First-principles data

We ran transition-state theory on r2SCAN+rVV10 on the reaction La-O + NH3 → La-NH2 + H-O of one molecule with one La-O bond in La2Si2O7 (amorphous) (one representative scissile bond (2.43 Å), attacked La centre bound to 8 O, leaving-group O bound to 1 Si and 2 La at 108° and 157° to the scissile bond) (remark: not checked against measurements; a learned potential made the glass; other bonds change too; may be several orders of magnitude too high; the search is unsure in glasses with a metal; includes a lasting rearrangement of the glass; a higher saddle may lie on the way; no tunnelling or back reaction) and found that its log10 of the rate per bond in s⁻¹ (in equilibrium with the gas at 1 bar, 25 °C) is -16.6.